When Ba₂Ni₃PdP₈ in P4̄m2 is calculated with HISS+SOC (remark: doubtful: the cell and its end members may not have kept one structure), the enthalpy of mixing ΔH_mix from the I4/mmm end members BaPd₂P₄ and BaNi₂P₄ is 9.674 meV atom⁻¹. We ran LDA on BaNiPdP₄ in I4̄m2 (remark: doubtful: it includes the strain energy of another functional's geometry) and found that its enthalpy of mixing ΔH_mix from the I4/mmm end members BaPd₂P₄ and BaNi₂P₄ is 12.87 meV atom⁻¹.